Calculations on Zn substituting for Ni (site 1 of 2) in La4Ni3O8 [I4/mmm] (1 in 6) with DFT-r2SCAN (remark: doubtful: the cells may be in different spin or electronic states, so their differences needn't come from the stated change) yield a substitution energy E$_{sub}$ of -1.40 eV.
Calculations on Mg substituting for Si (site 1 of 2) in Pt2Si [P31m] (1 in 9) with PET-OMat-S (machine-learned potential) yield a substitution energy E$_{sub}$ of 0.75 eV.
With MACE-MPA-0 (machine-learned potential), we obtain for a N-for-O substitution (site 4 of 8) in monoclinic ordered Hf$_{0.75}$Ti$_{0.25}$O$_2$ [No. 6] (substituted fraction x = 1/32) a substitution energy E$_{sub}$ of 4.29 eV.
Calculations on Ga substituting for Sb in ScNi2Sb [Fm-3m] (1 in 8) with revTPSS (remark: doubtful: it includes the strain energy of another functional's geometry) yield a substitution energy E$_{sub}$ of 0.05 eV.
With DFT-r2SCAN, we obtain for Fe substituting for Cu in SrCu2O2 [I41/amd] (1 in 12) a substitution energy E$_{sub}$ of 0.29 eV.
Calculations on a K-for-Ba substitution in orthorhombic Ga$_6$Mg$_2$Ba [No. 71] (substituted fraction x = 1/4) with PET-MAD-S 1.6 (machine-learned potential) yield a substitution energy E$_{sub}$ of 1.52 eV.
With MACE-MPA-0+D3(BJ) (machine-learned potential), we obtain for a Ge-for-P substitution in tetragonal ordered GaP$_{0.25}$As$_{0.75}$ [No. 115] (substituted fraction x = 1/4) a substitution energy E$_{sub}$ of 1.01 eV.
Calculations on a Cu-for-Ag substitution in cubic InAg$_2$Sc [No. 225] (substituted fraction x = 1/16) with r2SCAN+SOC (remark: doubtful: it includes the strain energy of another functional's geometry) yield a substitution energy E$_{sub}$ of 0.09 eV.
With DFT-HSE06, we obtain for a Br-for-As substitution in zinc-blende GaAs [No. 216] (substituted fraction x = 1/27) (remark: doubtful: it includes the strain energy of another functional's geometry) a substitution energy E$_{sub}$ of 2.19 eV.
Calculations on a S-for-C substitution in GaMo$_2$C MAX phase (substituted fraction x = 1/8) with r2SCAN+D3(BJ)-ATM yield a substitution energy E$_{sub}$ of 0.98 eV.
With PET-MAD-S 1.6 (machine-learned potential), we obtain for a substitutional Ag dopant in cubic Mo [No. 229] (substituted fraction x = 1/32) a substitution energy E$_{sub}$ of 1.96 eV.
Calculations on Te substituting for Se (next to 3 Y) in La3Y2Se6 [C2/m] (1 in 18) with PET-OMAD-S (machine-learned potential) (remark: doubtful: it includes the strain energy of another functional's geometry) yield a substitution energy E$_{sub}$ of 0.78 eV.
With DFT-HSE06, we obtain for a Rh-for-In substitution in orthorhombic InLaO$_3$ (substituted fraction x = 1/8) a substitution energy E$_{sub}$ of 1.60 eV.
With r2SCAN+D3(BJ), we obtain for a W-for-Ca substitution in davemaoite (CaSiO$_3$) [No. 221] (substituted fraction x = 1/8) (remark: doubtful: the run may have ended in a false, metastable or unconverged electronic or spin state) a substitution energy E$_{sub}$ of 11.84 eV.
Calculations on Ga substituting for Sn in Cs2ZnSnTe4 [I-42m] (1 in 4) with r2SCAN+SOC (remark: doubtful: it includes the strain energy of another functional's geometry) yield a substitution energy E$_{sub}$ of 0.33 eV.
With DFT-r2SCAN, we obtain for a P-for-C substitution (next to 3 Nb and 3 W) in trigonal ordered Ta$_{1.5}$Nb$_{1.5}$WC$_2$ [No. 156] (substituted fraction x = 1/16) a substitution energy E$_{sub}$ of 1.84 eV.
Calculations on an Al-for-Zn substitution in tetragonal ZnCa$_2$Si$_2$O$_7$ [No. 113] (substituted fraction x = 1/4) with DFT-PBEsol yield a substitution energy E$_{sub}$ of -1.57 eV.
Calculations on a Co-for-Fe substitution in tetragonal PtIr$_2$Fe [No. 119] (substituted fraction x = 1/8) with r2SCAN+rVV10 (remark: doubtful: it includes the strain energy of another functional's geometry) yield a substitution energy E$_{sub}$ of 0.47 eV.
With DFT-r2SCAN, we obtain for Sr substituting for In in AgInSe2 [R-3m] (1 in 7) a substitution energy E$_{sub}$ of -2.59 eV.
With DFT-PBEsol, we obtain for a Zn-for-Cu substitution in monoclinic SnCuScS$_3$ [No. 11] (substituted fraction x = 1/6) a substitution energy E$_{sub}$ of 0.39 eV.
With DFT-HSE06, we obtain for a Si-for-Ge substitution (9-fold site) in monoclinic Au$_2$Sr$_2$Ge$_3$ [No. 11] (substituted fraction x = 1/12) a substitution energy E$_{sub}$ of 0.23 eV.
Calculations on a Se-for-S substitution (3-fold site) in a sheet of Sc$_2$S$_3$ (substituted fraction x = 1/21) with DFT-HSE06 (remark: doubtful: it includes the strain energy of another functional's geometry) yield a substitution energy E$_{sub}$ of 0.31 eV.
Calculations on a Sb-for-As substitution in orthorhombic ordered Ga$_{0.75}$Al$_{0.25}$P$_{0.5}$As$_{0.5}$ [No. 38] (substituted fraction x = 1/8) with DFT-r2SCAN yield a substitution energy E$_{sub}$ of 0.91 eV.
With DFT-HSE06, we obtain for an Y-for-La substitution (12-fold site) in tetragonal Sn$_2$LaMg [No. 121] (substituted fraction x = 1/8) a substitution energy E$_{sub}$ of 0.28 eV.